Simulation summary

Hf2MnPt in P4/mmm | r2SCAN meta-GGA | density of states at the Fermi level with spin-orbit coupling 0.40 per eV per atom | cohesive energy Ec including the spin-orbit interaction 5.71 eV atom⁻¹
La2Rh4CuSn3 in P-4m2, no. 115 | r2SCAN meta-GGA | density of states at the Fermi level with spin-orbit coupling 0.52 per eV per atom
CuAu6In2 in P42/mnm | r2SCAN meta-GGA | density of states at the Fermi level with spin-orbit coupling 0.23 per eV per atom
Ta2FeCo in Amm2, no. 38 | r2SCAN meta-GGA | density of states at the Fermi level with spin-orbit coupling 0.69 per eV per atom | cohesive energy Ec including the spin-orbit interaction 6.08 eV atom⁻¹
ScTiPt6 in P4/mmm, no. 123 | r2SCAN meta-GGA | density of states at the Fermi level with spin-orbit coupling 0.48 per eV per atom | cohesive energy Ec including the spin-orbit interaction 5.96 eV atom⁻¹
GdYPt2Ga4 in Amm2, no. 38 | r2SCAN meta-GGA | density of states at the Fermi level with spin-orbit coupling 0.35 per eV per atom
Sc5AuIn4 in P4/mmm, no. 123 | r2SCAN meta-GGA | density of states at the Fermi level with spin-orbit coupling 0.65 per eV per atom
VIrAl2 in P4/mmm | r2SCAN meta-GGA | density of states at the Fermi level with spin-orbit coupling 0.63 per eV per atom | cohesive energy Ec including the spin-orbit interaction 5.17 eV atom⁻¹
La4Ru2Sn in Cc, no. 9 | r2SCAN meta-GGA | density of states at the Fermi level with spin-orbit coupling 0.33 per eV per atom
Nb6WMn in I4/mmm | r2SCAN meta-GGA | density of states at the Fermi level with spin-orbit coupling 1.00 per eV per atom | cohesive energy Ec including the spin-orbit interaction 6.08 eV atom⁻¹
Hf2Al in I4/mcm, no. 140 | r2SCAN meta-GGA | density of states at the Fermi level with spin-orbit coupling 0.88 per eV per atom | cohesive energy Ec including the spin-orbit interaction 5.52 eV atom⁻¹
Ag4Au3Sn in Immm, no. 71 | r2SCAN meta-GGA | density of states at the Fermi level with spin-orbit coupling 0.31 per eV per atom